At the DFT-r2SCAN level, Cu₂F₈Sc in C2/m (remark: has imaginary modes; may be too low, without LO-TO splitting) shows an ω_max of 635 1/cm. At the HSE06 + SOC level, Ba₃CrN₃ in P6₃/m shows an electrical conductivity per relaxation time σ/τ of the undoped material at 300 K of 34 ×10¹⁸ per Ω m s, an electrical conductivity per relaxation time σ/τ of the undoped material at 600 K of 35 ×10¹⁸ per Ω m s and an electrical conductivity per relaxation time σ/τ of the undoped material at 900 K of 36 ×10¹⁸ per Ω m s. According to HSE06 + SOC, negative charge carriers (e⁻) in TlBiTe₂ (thallium bismuth telluride) in R3̄m has a Seebeck coefficient at 300 K and a carrier concentration of 1e+18 cm⁻³ of -48 uV/K, a Seebeck coefficient at 300 K and a carrier concentration of 1e+19 cm⁻³ of -161 uV/K and a Seebeck coefficient at 300 K and a carrier concentration of 1e+20 cm⁻³ of -70 uV/K. At the DFT-r2SCAN level, Mn3Pd20P6 in Fm-3m shows an rms vibrational amplitude of manganese along a single axis at T = 298 K of 0.121 Å, an rms vibrational amplitude of palladium along a single axis at T = 298 K of 0.099 Å and an rms vibrational amplitude of phosphorus along a single axis at T = 298 K of 0.079 Å. At the DFT-r2SCAN level, weberite-type Ho₃O₇Ta (remark: signs depend on the cell's orientation) shows a second-harmonic generation coefficient d14 of -0.19 pm/V. According to r2SCAN+rVV10 and r2SCAN, Al₂BiP in I4̄2d has a Fröhlich polaron coupling constant for holes of 0.186, a h⁺ polaron binding energy of 8.7 meV and a mean polar LO phonon energy of 47 meV. According to DFT-r2SCAN, YCo(CN)₆ (yttrium hexacyanocobaltate) in P6₃/mmc has a first moment of the normalized yttrium partial phonon density of states of 191 1/cm, a first moment of the normalized cobalt partial phonon density of states of 357 1/cm, a first moment of the normalized carbon partial phonon density of states of 746 1/cm and a first moment of the normalized nitrogen partial phonon density of states of 544 1/cm. At the r2SCAN+rVV10 level, BaSb₂Sr₂ in P3̄m1 shows a cell volume per atom of 42.0 Å³ per atom.